Relaxed structures from a DFT study of these cases:
- an N vacancy with added H near the interface of SiO2 on the polar faces of Al0.25Ga0.75N
- an N vacancy near the interface of SiO2 on the polar faces of Al0.25Ga0.75N

They can include metastable forms and reference structures, such as a clean host or a free molecule. Learned potentials proposed many of the starting structures, and made any amorphous part.

A periodic cell (Al20Ga59H7N74O73Si33, charge -1, net moment 1 μB), relaxed in HSE06:
266
Lattice="11.4786 0 0 -0.4415 11.4701 0 0.8757 -0.6175 24.9292" pbc="T T T"
N 2.334 8.818 0.445
N 8.512 7.156 0.501
N 4.648 11.049 0.579
N 9.436 4.139 0.67
N 6.266 4.873 0.734
N 3.324 5.695 0.709
N 0.192 6.426 0.694
N 5.442 7.919 0.684
N 1.067 3.374 0.838
N 10.785 9.541 0.835
N 1.915 0.403 0.859
N 10.407 1.117 0.919
N 7.256 1.89 0.855
N 4.164 2.671 0.933
N 7.81 10.315 0.859
Ga 8.057 5.38 1.246
Ga 10.326 7.691 1.229
Ga 4.121 9.287 1.216
Ga 6.816 0.074 1.346
Ga 3.774 0.829 1.313
Ga 11.189 4.679 1.331
Ga 1.952 7.014 1.262
Ga 7.242 8.499 1.306
Al 1.086 10.049 1.266
Ga 9.046 2.376 1.395
Ga 2.822 3.95 1.416
Al 5.048 6.154 1.367
Al 9.524 10.838 1.426
Al 0.627 1.637 1.452
Ga 5.935 3.15 1.486
N 8.076 5.423 3.223
N 2.014 6.993 3.24
N 10.32 7.697 3.198
N 7.199 8.46 3.244
N 4.147 9.208 3.205
N 1.148 9.962 3.182
N 6.812 0.071 3.287
N 3.766 0.833 3.273
N 0.672 1.623 3.31
N 9.019 2.386 3.331
N 2.849 3.974 3.344
N 11.214 4.671 3.27
N 5.045 6.196 3.262
N 9.495 10.774 3.292
N 5.944 3.183 3.391
Ga 10.832 9.478 3.848
Ga 1.994 0.303 3.875
Ga 10.37 1.103 3.914
Ga 7.252 1.858 3.947
Ga 4.16 2.629 3.942
Ga 1.073 3.415 3.939
Ga 9.438 4.189 3.912
Al 6.361 4.951 3.9
Al 3.299 5.725 3.898
Ga 0.211 6.459 3.87
Ga 8.56 7.196 3.873
Al 5.462 7.967 3.852
Al 2.427 8.738 3.874
Ga 7.708 10.256 3.886
Ga 4.613 10.999 3.909
N 1.995 0.309 5.814
N 10.374 1.089 5.84
N 9.499 4.194 5.849
N 6.378 4.941 5.784
N 3.274 5.725 5.793
N 0.246 6.427 5.836
N 8.587 7.213 5.814
N 5.463 8 5.755
N 2.461 8.714 5.792
N 10.836 9.483 5.788
N 7.686 10.284 5.828
N 7.244 1.823 5.869
N 4.156 2.613 5.873
N 1.043 3.418 5.863
N 4.651 10.98 5.858
Al 6.824 0.062 6.433
Ga 9.037 2.376 6.43
Al 11.239 4.674 6.448
Al 1.986 6.964 6.423
Ga 10.364 7.717 6.447
Ga 7.24 8.48 6.44
Al 4.197 9.234 6.446
Ga 9.494 10.754 6.42
Ga 3.758 0.799 6.497
Ga 0.673 1.594 6.463
Ga 5.938 3.159 6.469
Ga 2.828 3.926 6.454
Ga 8.129 5.435 6.493
Ga 5.058 6.208 6.462
Ga 1.115 9.999 6.456
N 6.862 0.087 8.297
N 9.043 2.371 8.339
N 11.243 4.648 8.328
N 1.999 6.95 8.325
N 9.518 10.736 8.346
N 3.745 0.822 8.445
N 0.71 1.545 8.396
N 5.904 3.19 8.411
N 2.858 3.88 8.382
N 8.087 5.41 8.437
N 5.113 6.183 8.427
N 10.35 7.739 8.385
N 7.223 8.444 8.38
N 4.252 9.198 8.356
N 1.135 10.048 8.407
Ga 10.363 1.075 8.94
Ga 0.192 6.441 8.943
Ga 7.731 10.248 8.928
Ga 7.266 1.887 8.962
Al 4.159 2.622 8.951
Ga 1.079 3.354 9.036
Ga 9.473 4.144 9.003
Ga 3.331 5.651 9.016
Al 5.524 7.934 9.035
Ga 2.458 8.75 8.958
Al 2.008 0.319 9.064
Al 6.369 4.908 9.105
Ga 8.585 7.206 9.064
Ga 10.85 9.508 9.079
Ga 4.705 11.019 9.11
N 10.302 1.097 10.836
N 4.103 2.678 10.776
N 7.738 10.249 10.839
N 7.276 1.883 10.892
N 9.472 4.084 10.913
N 0.235 6.472 10.866
N 5.519 7.907 10.946
N 2.473 8.691 10.926
N 1.948 0.333 10.964
N 1.009 3.279 10.979
N 3.256 5.691 10.99
N 8.611 7.203 10.994
N 6.366 4.882 11.061
N 10.868 9.548 11.054
Al 1.952 6.947 11.204
Ga 6.745 0.052 11.312
Al 0.546 1.495 11.54
Al 9.025 2.339 11.508
Ga 5.853 3.042 11.55
Ga 11.235 4.655 11.528
Al 4.21 9.102 11.486
Ga 9.465 10.802 11.473
Ga 3.772 0.942 11.606
Ga 2.783 3.851 11.632
Ga 8.201 5.385 11.63
Ga 7.297 8.497 11.604
Ga 10.385 7.724 11.716
Ga 1.197 10.034 11.749
Ga 5.035 6.143 11.762
H 4.448 9.89 12.786
O 6.839 -0.055 13.093
O 11.625 0.91 13.143
O 5.175 2.226 13.086
O 9.277 2.161 13.208
H 2.77 3.809 13.161
H 10.516 7.818 13.24
O 11.35 5.154 13.264
O 8.668 5.315 13.37
O 7.467 8.936 13.368
O 1.727 9.733 13.476
O 4.923 6.156 13.597
O 8.944 11.079 13.766
Si 10.22 1.083 13.934
Si 7.345 10.435 13.93
Si 10.048 5.287 14.188
O 3.288 7.88 14.599
Si 5.207 2.447 14.674
Si 2.677 9.384 14.72
O 6.365 3.584 14.843
Si 4.079 6.501 14.93
O 3.923 10.417 14.869
O 3.723 2.876 15.172
O 10.107 4.06 15.235
O 2.915 5.375 15.198
O 10.063 6.597 15.188
O 6.622 10.448 15.394
O 10.595 1.513 15.452
O 5.597 1.157 15.559
O 1.116 3.317 15.667
Si 2.635 3.89 15.794
Si 5.129 11.025 15.75
O 7.721 5.684 15.942
Si 11.031 2.997 15.985
Si 7.097 4.18 16.137
O 1.859 9.44 16.11
O 4.978 6.634 16.331
Si 8.926 6.742 16.306
O 8.585 8.329 16.531
O 10.84 9.728 16.72
O 8.105 3.088 16.761
O 5.909 4.354 17.23
Si 0.841 9.402 17.324
O 4.77 10.632 17.28
O 2.887 3.958 17.37
Si 9.379 9.469 17.373
O 10.592 3.077 17.564
O 8.475 10.797 17.608
Si 5.524 5.856 17.68
O 9.424 6.271 17.777
Si 9.042 3.022 18.081
O 0.884 7.94 18.058
O 1.277 10.551 18.401
O 6.861 6.366 18.515
Si 5.264 -0.408 18.828
Si 3.077 4.683 18.77
O 4.323 5.724 18.751
Si 8.36 0.104 18.939
O 8.808 1.645 18.875
Si 8.37 5.844 18.93
O 9.776 9.018 18.886
O 6.784 0.001 19.126
O 4.363 0.927 19.055
O 8.559 4.233 19.064
O 1.768 5.573 19.101
Si 1.298 7.091 19.378
O 4.351 9.794 19.75
O 3.349 3.455 19.778
Si 1.588 -0.333 19.907
O 2.037 1.213 20.078
Si 3.53 1.883 20.074
O 2.534 7.868 20.061
Si 9.838 9.913 20.238
O 8.829 6.532 20.314
O 8.549 10.866 20.259
O 11.511 6.926 20.384
O 11.098 10.914 20.369
Si 3.224 9.161 20.733
O 2.097 10.308 20.917
Si 10.094 7.168 21.093
O 9.89 8.756 21.348
O 4.368 1.9 21.456
O 5.817 -0.254 22.078
O 3.663 8.688 22.234
Si 5.259 1.16 22.56
O 10.068 6.476 22.583
O 5.384 4.208 23.208
O 1.609 7.294 23.241
O 6.152 8.627 23.16
O 6.444 1.944 23.346
O 11.491 4.291 23.265
O 2.785 4.68 23.339
O 10.247 1.91 23.367
O 8.804 4.083 23.38
O 7.399 6.236 23.409
O 1.571 0.846 23.494
O 4.683 6.612 23.544
Ga 6.036 10.368 23.516
O 8.225 -0.579 23.579
O 8.705 8.313 23.625
Si 2.745 8.364 23.553
O 10.351 10.324 23.641
O 4.142 0.649 23.699
Ga 7.039 3.711 23.713
Ga 1.226 5.558 23.67
Si 8.947 6.73 23.71
O 2.034 9.837 23.706
Si 10.239 3.453 23.785
Si 4.231 5.069 23.841
Si 6.159 7.229 23.842
Ga 11.306 0.571 23.871
Si 2.747 -0.073 24.031
Si 8.879 9.842 24.025
H 1.973 2.736 24.745
H 11.61 9.02 24.746
H 8.096 1.239 24.762
H 5.135 2.082 24.85

A periodic cell (Al20Ga59H7N74O73Si33, charge -1, net moment 1 μB), relaxed in HSE06:
266
Lattice="11.4786 0 0 -0.4415 11.4701 0 0.8757 -0.6175 24.9292" pbc="T T T"
N 2.303 8.872 0.426
N 8.49 7.22 0.508
N 4.625 11.093 0.573
N 9.399 4.196 0.664
N 6.238 4.929 0.719
N 3.295 5.751 0.702
N 0.159 6.479 0.689
N 5.425 7.966 0.674
N 1.882 0.445 0.848
N 7.22 1.943 0.845
N 1.034 3.428 0.83
N 10.761 9.597 0.827
N 7.786 10.356 0.834
N 10.375 1.169 0.911
N 4.13 2.73 0.925
Ga 8.024 5.439 1.244
Ga 10.297 7.748 1.229
Ga 4.093 9.33 1.203
Ga 6.793 0.124 1.332
Ga 3.746 0.883 1.296
Ga 11.153 4.733 1.322
Ga 1.92 7.067 1.251
Ga 7.213 8.55 1.308
Al 1.058 10.097 1.27
Al 0.596 1.691 1.441
Ga 9.01 2.43 1.381
Ga 2.786 4.009 1.41
Al 5.018 6.208 1.362
Al 9.492 10.89 1.417
Ga 5.902 3.209 1.478
N 8.026 5.489 3.222
N 1.971 7.056 3.233
N 10.271 7.76 3.196
N 7.148 8.523 3.242
N 4.102 9.267 3.194
N 1.104 10.023 3.181
N 6.77 0.135 3.272
N 3.723 0.899 3.259
N 0.63 1.689 3.299
N 8.971 2.454 3.316
N 2.804 4.043 3.337
N 11.167 4.735 3.261
N 5 6.262 3.258
N 9.446 10.834 3.283
N 5.898 3.255 3.383
Ga 10.783 9.54 3.842
Ga 1.952 0.37 3.863
Ga 10.321 1.17 3.891
Ga 7.204 1.927 3.933
Ga 4.115 2.7 3.932
Ga 1.029 3.486 3.93
Ga 9.39 4.257 3.904
Al 6.309 5.021 3.909
Al 3.257 5.792 3.898
Ga 0.165 6.523 3.86
Ga 8.506 7.262 3.876
Al 5.411 8.031 3.859
Al 2.385 8.8 3.872
Ga 7.655 10.315 3.881
Ga 4.567 11.062 3.893
N 1.936 0.383 5.802
N 10.309 1.165 5.814
N 9.44 4.273 5.841
N 6.306 5.025 5.798
N 3.222 5.801 5.794
N 0.187 6.5 5.823
N 8.511 7.287 5.818
N 5.393 8.074 5.765
N 2.405 8.787 5.793
N 10.768 9.551 5.781
N 7.613 10.346 5.818
N 4.592 11.056 5.839
N 7.182 1.905 5.853
N 4.1 2.699 5.861
N 0.991 3.501 5.854
Al 6.762 0.143 6.415
Ga 0.607 1.676 6.427
Ga 8.974 2.454 6.414
Al 11.18 4.752 6.443
Al 1.927 7.032 6.416
Ga 10.294 7.775 6.429
Ga 1.051 10.069 6.431
Ga 9.416 10.832 6.385
Ga 3.709 0.885 6.471
Ga 5.877 3.238 6.477
Ga 2.776 4.009 6.463
Ga 8.063 5.506 6.496
Ga 4.99 6.296 6.507
Ga 7.157 8.547 6.466
Al 4.139 9.321 6.463
N 6.797 0.184 8.264
N 8.979 2.458 8.32
N 11.177 4.735 8.325
N 1.926 7.021 8.309
N 9.414 10.823 8.304
N 3.679 0.933 8.405
N 0.628 1.639 8.353
N 5.84 3.281 8.422
N 2.8 3.976 8.398
N 8.008 5.481 8.439
N 10.255 7.787 8.365
N 7.107 8.513 8.421
N 4.174 9.322 8.378
N 1.04 10.124 8.392
N 5.026 6.295 8.494
Ga 10.289 1.154 8.905
Ga 2.392 8.811 8.925
Ga 7.629 10.332 8.911
Al 1.946 0.431 8.954
Ga 7.21 1.967 8.96
Al 4.097 2.712 8.968
Ga 1.016 3.44 9.015
Ga 9.405 4.225 8.997
Ga 0.133 6.525 8.957
Ga 10.707 9.568 8.972
Al 6.292 5.003 9.132
Ga 3.24 5.748 9.081
Ga 8.486 7.271 9.071
Ga 4.645 11.162 9.144
Al 5.385 8.064 9.15
N 1.884 0.421 10.846
N 10.241 1.16 10.801
N 4.055 2.753 10.801
N 7.621 10.315 10.814
N 7.25 1.963 10.889
N 9.41 4.156 10.908
N 0.134 6.538 10.88
N 2.263 8.746 10.864
N 0.955 3.344 10.955
N 8.492 7.261 11.005
N 10.678 9.596 10.955
N 6.298 4.979 11.094
N 3.154 5.786 11.075
N 5.291 8.064 11.125
Ga 0.994 10.113 11.213
Ga 6.611 0.134 11.27
Al 1.822 7.023 11.385
Ga 9.325 10.885 11.446
Al 0.491 1.563 11.472
Al 8.981 2.408 11.494
Ga 5.823 3.117 11.538
Ga 11.173 4.711 11.506
Ga 3.706 0.983 11.634
Ga 7.158 8.572 11.595
Ga 2.72 3.906 11.658
Ga 8.144 5.442 11.673
Ga 10.262 7.78 11.704
Ga 4.956 6.217 11.851
Al 3.809 9.04 11.937
H 3.823 10.643 12.223
O 6.737 -0.175 13.054
O 11.646 0.917 13.067
O 5.34 2.275 13.099
O 9.301 2.204 13.19
H 2.709 3.799 13.185
H 10.482 7.919 13.221
O 11.382 5.165 13.25
O 7.513 8.918 13.349
O 8.705 5.295 13.395
O 2.845 8.482 13.357
O 8.938 11.111 13.599
O 4.972 6.21 13.706
Si 10.246 1.096 13.861
Si 7.361 10.423 13.866
Si 10.095 5.224 14.203
Si 5.294 2.348 14.688
Si 3.092 8.911 14.917
O 4.134 10.151 14.883
O 3.776 2.685 15.138
O 6.413 3.469 15.055
O 10.228 3.969 15.221
Si 4.35 6.233 15.193
O 10.129 6.5 15.238
O 3.082 5.2 15.253
O 10.655 1.423 15.391
O 6.791 10.438 15.39
O 5.643 1.016 15.518
O 3.756 7.663 15.644
O 1.224 3.194 15.652
Si 2.748 3.717 15.807
O 1.778 9.299 15.795
Si 5.269 10.907 15.763
Si 11.14 2.884 15.955
O 7.924 5.378 16.125
Si 7.27 3.891 16.333
Si 9.036 6.545 16.408
O 5.378 6.025 16.452
O 8.586 8.11 16.6
O 10.848 9.537 16.671
O 8.338 2.775 16.798
Si 0.904 9.276 17.156
O 4.909 10.552 17.3
O 3.067 3.755 17.376
Si 9.41 9.27 17.38
O 10.8 2.904 17.554
O 6.252 3.942 17.605
O 8.526 10.609 17.639
Si 5.788 5.458 17.919
O 9.627 6.138 17.864
O 1.023 7.875 17.997
Si 9.277 2.791 18.124
O 1.383 10.475 18.168
O 7.078 6.094 18.719
Si 5.376 -0.457 18.844
Si 3.164 4.534 18.761
O 9.077 1.429 18.949
O 1.883 5.498 18.94
O 4.495 5.46 18.875
O 9.829 8.801 18.877
Si 8.471 -0.059 18.979
O 4.456 0.867 19.048
Si 8.625 5.63 19.032
O 6.888 -0.016 19.147
O 8.842 4.021 19.101
Si 1.453 7.005 19.307
Si 1.639 -0.47 19.701
O 3.269 3.337 19.817
O 4.457 9.751 19.767
O 2.084 1.058 19.962
Si 3.547 1.774 20.048
O 2.739 7.722 19.97
O 11.134 10.814 20.117
Si 9.932 9.747 20.188
O 8.592 10.627 20.288
O 9.088 6.321 20.41
O 11.725 6.824 20.397
Si 3.296 9.065 20.673
O 2.073 10.117 20.726
Si 10.318 7.063 21.142
O 10.124 8.656 21.339
O 4.341 1.844 21.448
O 5.804 -0.249 22.089
O 3.655 8.674 22.215
Si 5.257 1.168 22.567
O 10.201 6.489 22.685
O 6.172 8.659 23.148
O 5.358 4.222 23.213
O 1.573 7.344 23.237
O 6.442 1.973 23.327
O 11.51 4.274 23.275
O 2.768 4.751 23.327
O 10.209 1.941 23.372
O 8.79 4.117 23.356
O 7.434 6.29 23.398
O 1.56 0.904 23.487
O 4.708 6.639 23.528
Si 2.714 8.412 23.531
Ga 6.033 10.392 23.527
O 8.214 -0.532 23.571
O 8.748 8.367 23.558
O 2.033 9.9 23.642
O 10.345 10.38 23.614
O 4.139 0.688 23.718
Ga 7.026 3.746 23.701
Ga 1.195 5.602 23.666
Si 8.981 6.789 23.709
Si 10.218 3.487 23.779
Si 4.218 5.113 23.833
Si 6.175 7.263 23.831
Ga 11.295 0.622 23.864
Si 2.731 -0.024 24.022
Si 8.875 9.89 23.999
H 1.936 2.794 24.736
H 11.585 9.072 24.737
H 8.059 1.293 24.751
H 5.09 2.149 24.842

A periodic cell (Al20Ga59H7N74O73Si33, charge -2), relaxed in HSE06:
266
Lattice="11.4786 0 0 -0.4415 11.4701 0 0.8757 -0.6175 24.9292" pbc="T T T"
N 2.332 8.817 0.43
N 8.511 7.154 0.492
N 4.647 11.046 0.563
N 9.436 4.137 0.653
N 6.266 4.87 0.718
N 3.325 5.692 0.69
N 0.191 6.422 0.677
N 5.442 7.916 0.667
N 1.912 0.4 0.846
N 7.255 1.888 0.841
N 1.067 3.37 0.823
N 10.783 9.537 0.821
N 7.808 10.315 0.846
N 10.406 1.116 0.905
N 4.163 2.667 0.917
Ga 8.057 5.377 1.24
Ga 10.327 7.687 1.222
Ga 4.12 9.283 1.207
Ga 6.813 0.073 1.339
Ga 3.772 0.826 1.303
Ga 11.189 4.676 1.32
Ga 1.952 7.009 1.251
Ga 7.241 8.497 1.298
Al 1.083 10.046 1.258
Al 0.626 1.635 1.446
Ga 9.045 2.374 1.386
Ga 2.822 3.946 1.405
Al 5.047 6.151 1.355
Al 9.523 10.836 1.415
Ga 5.933 3.147 1.476
N 8.074 5.414 3.21
N 5.044 6.187 3.246
N 2.014 6.982 3.222
N 10.32 7.688 3.184
N 7.199 8.453 3.229
N 4.147 9.2 3.188
N 1.147 9.954 3.167
N 6.811 0.065 3.273
N 3.766 0.826 3.256
N 0.671 1.617 3.298
N 9.017 2.38 3.317
N 2.849 3.966 3.328
N 11.213 4.664 3.253
N 9.495 10.767 3.276
N 5.941 3.177 3.376
Al 5.462 7.957 3.842
Ga 10.83 9.471 3.841
Ga 1.995 0.297 3.869
Ga 10.368 1.096 3.908
Ga 7.249 1.853 3.941
Ga 4.158 2.62 3.939
Ga 1.074 3.41 3.933
Ga 9.439 4.182 3.908
Al 6.359 4.941 3.897
Al 3.299 5.715 3.892
Ga 0.211 6.45 3.866
Ga 8.56 7.187 3.866
Al 2.427 8.728 3.862
Ga 7.708 10.249 3.878
Ga 4.61 10.993 3.902
N 5.466 7.984 5.735
N 1.996 0.298 5.799
N 10.37 1.079 5.825
N 1.043 3.412 5.848
N 9.499 4.185 5.838
N 6.376 4.926 5.775
N 3.273 5.71 5.781
N 0.247 6.414 5.824
N 8.587 7.198 5.8
N 2.461 8.697 5.768
N 10.833 9.47 5.773
N 7.687 10.272 5.811
N 4.65 10.968 5.84
N 7.24 1.814 5.855
N 4.153 2.598 5.862
Al 6.824 0.05 6.423
Ga 9.032 2.367 6.427
Al 1.989 6.95 6.421
Ga 10.363 7.703 6.442
Ga 7.239 8.466 6.431
Al 4.198 9.218 6.431
Ga 1.118 9.985 6.442
Ga 9.494 10.744 6.417
Ga 3.758 0.783 6.511
Ga 0.673 1.585 6.453
Ga 5.929 3.144 6.478
Ga 2.829 3.91 6.463
Al 11.239 4.662 6.45
Ga 8.127 5.422 6.494
Ga 5.055 6.195 6.461
N 6.868 0.072 8.274
N 9.036 2.364 8.328
N 11.239 4.635 8.326
N 2.001 6.932 8.316
N 4.256 9.169 8.319
N 9.522 10.723 8.338
N 3.748 0.79 8.447
N 0.706 1.54 8.368
N 5.896 3.171 8.411
N 2.857 3.858 8.383
N 8.084 5.395 8.43
N 5.111 6.165 8.415
N 10.348 7.717 8.372
N 7.226 8.428 8.362
N 1.139 10.025 8.375
Ga 10.367 1.074 8.925
Ga 0.198 6.426 8.947
Ga 7.725 10.234 8.918
Ga 7.26 1.865 8.962
Al 4.149 2.586 8.997
Ga 1.078 3.335 9.046
Ga 9.468 4.13 9.013
Ga 3.332 5.629 9.028
Al 5.524 7.919 9.027
Ga 2.469 8.739 8.95
Al 1.994 0.302 9.074
Al 6.363 4.893 9.109
Ga 8.582 7.192 9.066
Ga 10.866 9.486 9.058
Ga 4.718 10.978 9.119
N 10.266 1.101 10.817
N 4.091 2.648 10.804
N 7.747 10.231 10.828
N 1.822 0.298 10.908
N 7.254 1.857 10.883
N 9.462 4.07 10.924
N 0.247 6.463 10.867
N 5.527 7.906 10.921
N 2.499 8.701 10.908
N 0.993 3.261 10.983
N 3.255 5.683 10.995
N 8.609 7.187 10.992
N 10.866 9.501 11.024
N 6.365 4.885 11.053
Al 1.969 6.958 11.203
Ga 6.723 0.019 11.309
Ga 9.49 10.781 11.358
Al 0.518 1.462 11.535
Al 8.993 2.319 11.519
Ga 5.829 3.037 11.529
Ga 11.238 4.642 11.532
Al 4.244 9.166 11.476
Ga 2.793 3.803 11.637
Ga 8.19 5.375 11.637
Ga 7.294 8.489 11.61
Ga 10.383 7.707 11.708
Ga 1.204 10.042 11.722
Ga 5.031 6.158 11.756
Ga 3.785 0.804 11.855
H 4.553 9.565 12.931
O 6.85 -0.072 13.09
O 11.565 0.868 13.137
O 5.273 2.349 13.131
O 9.248 2.142 13.22
H 2.716 3.833 13.168
H 10.506 7.801 13.231
O 11.332 5.156 13.268
O 8.651 5.325 13.387
O 7.496 8.935 13.371
O 1.705 9.648 13.455
O 4.921 6.193 13.602
Si 10.183 1.065 13.965
Si 7.339 10.427 13.957
O 8.899 11.089 13.952
Si 10.035 5.304 14.194
Si 5.24 2.496 14.704
O 3.308 7.904 14.712
Si 2.663 9.395 14.714
O 6.367 3.647 14.938
O 3.864 10.479 14.873
Si 4.102 6.518 14.951
O 3.742 2.889 15.203
O 2.935 5.393 15.216
O 10.059 6.62 15.195
O 10.111 4.094 15.264
O 6.558 10.409 15.397
O 10.613 1.549 15.461
O 5.623 1.181 15.564
O 1.131 3.351 15.687
Si 5.097 11.049 15.738
Si 2.655 3.91 15.804
Si 11.045 3.025 15.993
O 7.739 5.704 16.009
O 1.825 9.49 16.098
Si 7.121 4.201 16.218
Si 8.942 6.772 16.328
O 5.014 6.612 16.356
O 8.582 8.357 16.545
O 10.823 9.777 16.737
O 8.134 3.095 16.804
O 5.962 4.362 17.346
Si 0.829 9.443 17.32
O 4.741 10.671 17.281
O 2.912 3.984 17.386
Si 9.364 9.506 17.381
O 10.624 3.097 17.584
O 8.458 10.833 17.622
Si 5.548 5.875 17.726
O 9.451 6.323 17.806
Si 9.08 3.044 18.113
O 0.873 7.98 18.057
O 1.272 10.583 18.409
O 6.88 6.409 18.561
Si 5.254 -0.363 18.819
Si 3.085 4.717 18.78
O 4.333 5.758 18.787
O 8.837 1.673 18.92
O 9.761 9.05 18.895
Si 8.354 0.14 18.956
Si 8.393 5.88 18.95
O 6.774 0.055 19.124
O 4.353 0.972 19.055
O 8.6 4.269 19.085
O 1.772 5.61 19.094
Si 1.301 7.128 19.369
O 3.338 3.492 19.802
O 4.347 9.842 19.753
Si 1.579 -0.301 19.912
O 2.538 7.908 20.048
O 2.028 1.245 20.086
Si 3.52 1.917 20.08
Si 9.83 9.942 20.245
O 8.844 6.562 20.34
O 8.531 10.884 20.275
O 11.525 6.959 20.389
O 11.087 10.949 20.372
Si 3.222 9.197 20.728
O 2.089 10.338 20.922
Si 10.113 7.199 21.105
O 9.907 8.786 21.357
O 4.36 1.915 21.462
O 5.819 -0.248 22.068
O 3.663 8.708 22.226
Si 5.256 1.163 22.553
O 10.092 6.497 22.592
O 6.154 8.627 23.142
O 5.39 4.216 23.189
O 11.493 4.288 23.247
O 1.617 7.29 23.221
O 6.441 1.946 23.339
O 10.25 1.91 23.348
O 2.788 4.681 23.319
O 8.806 4.083 23.359
O 7.405 6.238 23.394
O 1.57 0.845 23.477
O 4.684 6.615 23.525
Si 2.745 8.366 23.542
Ga 6.034 10.368 23.506
O 8.223 -0.578 23.563
O 8.701 8.316 23.614
O 10.348 10.327 23.632
O 4.14 0.641 23.688
Ga 7.042 3.714 23.703
Ga 1.228 5.556 23.657
Si 8.95 6.734 23.705
O 2.023 9.835 23.696
Si 10.239 3.452 23.77
Si 4.233 5.07 23.824
Si 6.162 7.23 23.827
Ga 11.306 0.572 23.863
Si 2.742 -0.077 24.02
Si 8.876 9.845 24.015
H 8.094 1.236 24.748
H 1.972 2.729 24.73
H 11.608 9.015 24.732
H 5.138 2.077 24.835
